monoclinic Bi₂O₂S₃Sr₂ in C2/m, No. 12
functional: PBEsol
hole mass (harmonic mean over directions): 0.514 m_e

Pb7Se3Te4 in R-3m, -0.8% uniaxial strain along [0001]
functional: PBEsol
hole mass (harmonic mean over directions): 0.103 m_e
energy relative to the unstrained cell: 0.275 meV/atom
uniaxial stress, positive in tension: -0.335 GPa

tetragonal Be₂P₄PbSn in I4̄, No. 82
functional: optPBE-vdW
remark: doubtful: the gap is so narrow that the bands may be inverted
hole mass (harmonic mean over directions): 0.183 m_e

RbGaBr6 in P1
functional: SCAN
remark: doubtful
hole mass (harmonic mean over directions): 3.036 m_e

orthorhombic Ga₂Na₂SeTe₃ in Fmm2, No. 42, +2.4% isotropic strain within the (010) plane
functional: PBEsol
hole mass (harmonic mean over directions): 0.495 m_e
energy relative to the unstrained cell: 5.427 meV/atom
mean in-plane stress, positive in tension: 1.421 GPa

GeSb₂Te₄, ultrathin sheet, uniaxial Δa/a0 = +1%, with a the shortest lattice vector
functional: r2SCAN
hole mass (harmonic mean over directions): 0.223 m_e

monoclinic C₂H₆N₄Se₂ in P2₁/c, No. 14, +0.5% isotropic strain within the (001) plane
functional: rVV10
remark: doubtful: the cell may not be fully relaxed
hole mass (harmonic mean over directions): 1.270 m_e
energy relative to the unstrained cell: 0.106 meV/atom
mean in-plane stress, positive in tension: 0.018 GPa

triclinic C₂₀F₁₄N₄ in P1̄, No. 2, external pressure of 3 GPa
functional: r2SCAN+D3(BJ)
remark: doubtful
hole mass (harmonic mean over directions): 4.906 m_e

monoclinic CdMg₂Te₄Zn in Cm, No. 8, uniaxial strain ∥ [001]: -1.5%
functional: HLE17
hole mass (harmonic mean over directions): 0.522 m_e

triclinic C₃H₆N₈ in P1̄, No. 2, external pressure of 2 GPa
functional: LDA
remark: doubtful
hole mass (harmonic mean over directions): 3.046 m_e

trigonal CrO₈RbTe₂ in P3̄, No. 147
functional: PBEsol
remark: doubtful: the gap is so narrow that the bands may be inverted
hole mass (harmonic mean over directions): 7.717 m_e

Ga5Al3TeSe7 in P3m1
functional: r2SCAN+D3(BJ)
hole mass (harmonic mean over directions): 0.279 m_e

triclinic C₁₀H₆Cl₂N₂S₂ in P1̄, No. 2
functional: MGGAC
remark: doubtful
hole mass (harmonic mean over directions): 7.192 m_e

cubic BaHf₂O₆Sn in Fm3̄m, No. 225
functional: MS1
hole mass (harmonic mean over directions): 0.872 m_e

triclinic C₆H₈B₂O₄ in P1̄, No. 2
functional: r2SCAN+rVV10
remark: doubtful
hole mass (harmonic mean over directions): 1.694 m_e

monoclinic Cl₆InTl in C2, No. 5, -3.6% isotropic strain within the (001) plane
functional: PBEsol+D3(BJ)
remark: doubtful
hole mass (harmonic mean over directions): 2.087 m_e